Within r²SCAN, RuSi in Pm$\bar{3}$m (in shear on (001) along [100], other stresses relaxed) (remark: past the first instability in r2SCAN) is found to have a volume change (at 14% shear strain) of 1.7 %, a volume change (at 17.5% shear strain) of 2.6 %, a volume change (at 21% shear strain) of 3.7 %, a volume change (at 24.5% shear strain) of 5.0 %, a volume change (at 28% shear strain) of 6.4 % and a volume change (at 31.5% shear strain) of 8.0 %.

Within r²SCAN, migration of the Cd$_\text{Mg}$–v$_\text{Mg}$ pair in rock-salt MgO (path: the lowest for long-range travel, charge -2) (remark: not checked against measurements) is found to have a migration barrier of 2.09 eV, a migration volume (positive if pressure raises the barrier) of 5.4 Å³, a slope of the migration barrier with tensile biaxial strain in the (001) plane (minimum over orientations) of -129 meV/%, a slope of the migration barrier with tensile biaxial strain in the (001) plane (maximum over orientations) of -52 meV/%, a slope of the migration barrier with tensile strain under uniaxial stress along [110] (minimum over orientations) of -150 meV/% and a slope of the migration barrier with tensile strain under uniaxial stress along [110] (maximum over orientations) of 27 meV/%.

A Gd atom occupying a Nb lattice site in zeta-Nb$_{2}$O$_{5}$ was studied in DD-RSH-CAM, where its displacement of the Gd atom from the lattice site (charge 0) equals 0.07 Å.

Within r²SCAN ΔSCF, a complex of a substitutional Te atom and a substitutional Sn atom in diamond cubic Si (charge 0, atom: Te with 3 Si at 2.63 to 2.66 Å and 1 Sn at 2.85 Å, part of the defect) (remark: such values missed their lab check, which had only other elements; one k-point can split like atoms by about 0.3 eV; less sure, as charge may have moved towards the hole) is found to have a core-level Te 3d binding-energy shift (relative to Te on Si's site at charge +2) of -1.36 eV and a final-state (screening) part of the Te 3d shift (relative to Te on Si's site at charge +2) of -0.18 eV.